Task: estimate the r²SCAN+rVV10 result for an O vacancy near the a-HfO2/monolayer-MoS2 interface (a-HfO2 side, 1.1 Å from interface 1, site with 2 Hf nearest neighbors) (remark: one site in one model; shallow levels aren't counted; the defect moves or rebonds away from this site; a lower structure may be missing).
Answer: q (stable for all E_F in the 1L-MoS2 gap) 2 e

Q: What does HSE06+D3(BJ) give for the oxygen dangling bond (two aluminum neighbors) with added hydrogen close to the interface of amorphous Al2O3 on single-layer MoS2 (in the amorphous Al2O3, 1.2 Å away from interface 1) (remark: one site in one model; shallow levels aren't counted; a lower structure may be missing)?
A: The q (stable for all E_F in the 1L-MoS2 gap) is 0.00 e.

Task: estimate the HSE06+D3(BJ) result for interstitial H near the interface of h-BN on monolayer MoS2 (3.6 Å into the h-BN from interface 2, bonded to 1 N at charge +1, bonded to 2 B at charge -1) (remark: one site in one model; shallow levels aren't counted; includes a wider rearrangement of the stack).
Answer: q (stable for all E_F in the 1L-MoS2 gap) 1 e